Calculated properties

HSE06 predicts that Pd2PTe2 in P63/mmc has a calculated VBM–CBM gap of 0.0 eV.

HSE06 predicts that Pu3ZnK2O12 in P-1 has a calculated VBM–CBM gap of 2.5 eV.

HSE06 predicts that AmLi6O6 in R-3m has a calculated VBM–CBM gap of 2.5 eV.

r²SCAN gives AgRh2Y3 in P4/mmm a calculated VBM–CBM gap of 0.0 eV.

HSE06 gives Zn2MgBaBr8 in P-3 a calculated VBM–CBM gap of 4.9 eV.

r²SCAN predicts that NiBaAs2 in Cmcm has a calculated VBM–CBM gap of 0.0 eV.

HSE06 gives InScNa2Br6 in R3 a calculated VBM–CBM gap of 3.2 eV.

r2SCAN+U predicts that Mn2Nd5O12 in C2/m (remark: 4f levels left out) has a calculated VBM–CBM gap of 0.0 eV.

HSE06 gives WBr2Cl2 in C2/m a calculated VBM–CBM gap of 1.1 eV.

HSE06 predicts that LiFe2Cl6 in C2 has a calculated VBM–CBM gap of 1.9 eV.

HSE06 gives Tutton salt Tl2Mn(SO4)2·6H2O a calculated VBM–CBM gap of 4.9 eV.

HSE06 predicts that WMo3Te4Se4 in P3m1 has a calculated VBM–CBM gap of 0.8 eV.

r2SCAN+rVV10 predicts that NiU2Sb4 in P-4m2 has a calculated VBM–CBM gap of 0.0 eV.

r²SCAN gives YRhPdIn in F-43m a calculated VBM–CBM gap of 0.0 eV.

HSE06 gives Cm2SiAt2 in P-3m1 a calculated VBM–CBM gap of 0.0 eV.

r2SCAN+rVV10 gives La6CSe3S2 in C2/m a calculated VBM–CBM gap of 0.0 eV.

HSE06 predicts that Ba3DyRhO6 in R-3c (remark: 4f levels left out) has a calculated VBM–CBM gap of 3.8 eV.

HSE06 gives Sr2PbMnBr8 in P2/m a calculated VBM–CBM gap of 4.3 eV.

r2SCAN+U gives MnHgO3 in P-1 a calculated VBM–CBM gap of 1.6 eV.

HSE06 predicts that IrPdBa2O6 in I4/m has a calculated VBM–CBM gap of 1.2 eV.

GW (G₀W₀@HSE06) predicts that Sn2Te5 in C2/m has a calculated VBM–CBM gap of 0.5 eV.

HSE06 predicts that CrCsP2Se2S5 in C2 has a calculated VBM–CBM gap of 2.8 eV.

r²SCAN predicts that FeSc7Cl12 in R-3 has a calculated VBM–CBM gap of 0.1 eV.

r²SCAN gives Zn3AgCa3 in C2/m a calculated VBM–CBM gap of 0.0 eV.

r²SCAN predicts that Na3Cr2TiSe6 in C2/m has a calculated VBM–CBM gap of 0.2 eV.

HSE06 gives PbSrK2F8 in P2/m a calculated VBM–CBM gap of 3.8 eV.

r²SCAN predicts that LaScO2S in P4mm has a calculated VBM–CBM gap of 3.5 eV.

HSE06 predicts that Cu2GeTeSe2 in Imm2 has a calculated VBM–CBM gap of 0.5 eV.

HSE06 gives (H3O)K(HSO4)2 in P21/c a calculated VBM–CBM gap of 7.5 eV.

r²SCAN gives PrCeSbO2 in I4mm (remark: 4f levels left out) a calculated VBM–CBM gap of 0.0 eV.

HSE06 gives AlAg3S3 in P21/c a calculated VBM–CBM gap of 1.5 eV.

HSE06 predicts that RuCuSrO5 in C2/c has a calculated VBM–CBM gap of 0.4 eV.